Formula  Case  Theory  Remark  Core-level In 3d binding-energy shift (relative to its element's mean in the defect-free film) [eV]
amorphous InGaZnO4 of low density (4.75 g/cm³)  In atom (with a share of the trapped electrons; neighbours O at 2.12, 2.17, 2.20 and 2.57 Å; nearest metal Ga at 2.95 Å; 1.68 Å from the defect) at an O vacancy (charge 0; the missing O was bonded to 1 In, 1 Ga and 1 Zn; nearest metals In at 1.7 Å, Ga at 1.7 Å, Zn at 2.4 Å, Ga at 3.0 Å and Zn at 3.7 Å)  r²SCAN ΔSCF  not checked against measurements; a learned potential made the glass  -0.08